ordered BiSbSe1.5Te1.5 (R-3m, #166), R-3m-ordered, unlike-pair fraction 20%; vdW-DF-C09 (remark: doubtful: it includes the strain energy of another functional's geometry); energy of formation: -0.26 eV/atom
Pd2AuTe6 (P-31m, #162); HSE06; energy of formation: -0.27 eV/atom
MnAu6Ag2 (C2/m), +2.4% biaxial strain in the (100) plane; PBEsol; computed band gap: 0.00 eV
GaB2 (P6/mmm); AM05; computed band gap: 0.00 eV
ordered Zn0.5Hg0.5S0.25Se0.75 (P3m1, #156); MVS; hole mass (harmonic mean over directions): 0.409 m_e
Sc6Ga2N (Fm-3m, #225); revTPSS (remark: doubtful: it includes the strain energy of another functional's geometry); energy of formation: -0.80 eV/atom
CsMg4SbBi2 (P4/mmm); MACE-MPA-0+D3(BJ) (machine-learned potential); energy of formation: -0.39 eV/atom
Sr3Ta2O8 (R-3m, #166), +1% [1-100] uniaxial strain; PBEsol; mean electron mass: 0.42 m_e